Computed values

Q: What does r2SCAN meta-GGA give for the (101) surface of Ge (P4_32_12)?
A: The ionization potential (IP) is 5.13 eV.
As measured, Ge (Fd-3m) has an ionisation energy of 4.9 eV (sum of gap and electron affinity).

Q: What does r2SCAN meta-GGA give for the (010) surface of CsNa3S10 (P2_1/c)?
A: The ionization potential (IP) is 4.66 eV.

Q: What does r2SCAN+rVV10 give for the (101) surface of Rb2SCl4 (I4/mmm)?
A: The ionization potential (IP) is 5.50 eV.

Task: estimate the r2SCAN meta-GGA result for the (001) surface of Sr4CaO5 (I4/m).
Answer: ionization potential (IP) 3.80 eV

Task: estimate the r2SCAN meta-GGA result for the (111) surface of cubic SrF2.
Answer: ionization potential (IP) 8.10 eV
In the lab, SrF2 (Fm-3m) shows an ionisation energy of 10.96 eV (printed as work function, Fermi energy plus half the gap).

Q: What does r2SCAN meta-GGA give for the (001) surface of Ba2Sb2Te5 (P2_1/c)?
A: The ionization potential (IP) is 4.39 eV.

Task: estimate the r2SCAN meta-GGA result for the (001) surface of CaFe2O4-type BaGd2O4.
Answer: ionization potential (IP) 4.62 eV

Q: What does r2SCAN meta-GGA give for the (0001) surface of Si2O3F2 (R-3m)?
A: The ionization potential (IP) is 9.00 eV.

Q: What does r2SCAN meta-GGA give for the (100) surface of Ge2MoO7 (C2)?
A: The ionization potential (IP) is 8.18 eV.

Task: estimate the r2SCAN meta-GGA result for the (11-20) surface of 8H-SiC.
Answer: ionization potential (IP) 5.56 eV
In experiments on SiC (cubic, F-43m), the ionisation energy is 7 eV (photoemission threshold).

Q: What does r2SCAN meta-GGA give for the (10-10) surface of Ba4TiIr2O12 (P6_3mc)?
A: The ionization potential (IP) is 3.84 eV.

Task: estimate the r2SCAN+U+rVV10 result for the (100) surface of Cs3MnCl5 (I4/mcm).
Answer: ionization potential (IP) 5.90 eV